* Ag2S3Si (P21/c): r2SCAN+rVV10 atomic volume 21 Å³ per atom
* ClSbTe (P3m1): r²SCAN shear modulus μ 11 GPa, Young's modulus E 28 GPa
* AlGa2InO6 (C2/c), (010) face: PBEsol specific surface energy 1.3 J/m2
* PrSi2 (I41/amd): r²SCAN (remark: 4f moments left out) net magnetic moment μ 0.0 μB per atom